mercury sulfide (HgS) in P6222 / DFT (PBE) / ΔH_f -0.05 eV atom⁻¹ [measured: HgS (α (cinnabar), P3121): formation enthalpy = -58.2 kJ/mol (298 K)]
Mn1 O3 V1 in R-3 / DFT (r2SCAN) / ΔH_f -2.40 eV atom⁻¹
Co3 Np2 Si1 in P63/mmc / DFT (r2SCAN) / ΔH_f -0.34 eV atom⁻¹
Cs3NiO2(O2)2 in P-1 / r2SCAN+U / ΔH_f -1.10 eV atom⁻¹
Al2 Ba2 Fe2 H13 in P312 / DFT (r2SCAN) / ΔH_f -0.30 eV atom⁻¹
Ca1 Pt1 Si1 in P21/c / DFT (r2SCAN) / ΔH_f -1.05 eV atom⁻¹
Co1 Mn1 Zn2 in I4/mmm / DFT (r2SCAN) / ΔH_f -0.14 eV atom⁻¹
SrIn2P2 in P63/mmc / DFT (r2SCAN) / ΔH_f -0.79 eV atom⁻¹
Ba2 Bi1 in I4/mmm / r2SCAN+rVV10 / ΔH_f -1.01 eV atom⁻¹
Ba1 Fe4 O8 Ra1 in P-31m / r2SCAN+U / ΔH_f -2.15 eV atom⁻¹
LaSI in R-3m / r2SCAN+rVV10 / ΔH_f -2.21 eV atom⁻¹
BaHo2ZnO5 in I4/mcm / DFT (PBE) / ΔH_f -2.85 eV atom⁻¹
Bi1 I1 Ra2 in I41/amd / r2SCAN+rVV10 / ΔH_f -1.47 eV atom⁻¹
Al1 B1 Ba1 O4 in P21/c / DFT (r2SCAN) / ΔH_f -3.07 eV atom⁻¹
wurtzite zinc telluride in P63mc / DFT (PBE) / ΔH_f -0.46 eV atom⁻¹ [measured: ZnTe (F-43m): formation enthalpy = -117.57 kJ/mol]
Ag1 Lu2 Na1 Te4 in R3m / hybrid DFT (HSE06) / ΔH_f -1.25 eV atom⁻¹